Computed values

We ran DFT (r2SCAN) on BaZnF4 [Pnma] and found that its static relative permittivity is 11.1.